Simulation summary

Compound & Space group & Functional & Remark & ΔE$_{f}$ [eV atom⁻¹] \\
\hline
VZnCd$_{2}$Pb$_{3}$ & C2/m, #12 & vdW-DF2 & not the ground state; doubtful: it includes the strain energy of another functional's geometry & 0.47 \\
Mg3CdHf4Co6 & Pm & GGA-PBEsol & - & -0.04 \\